LaSi contact to AlGaAs2(110) by DFT (r2SCAN) → γ_int -0.642 J/m²
Au on InAlAs2(001) by DFT (r2SCAN) → γ_int 0.419 J/m²
Yb contact to GaSb(110) by DFT (r2SCAN) → γ_int -3.17 J/m²
PdGe contact to In2AsP(110) by DFT (r2SCAN) → γ_int 0.751 J/m²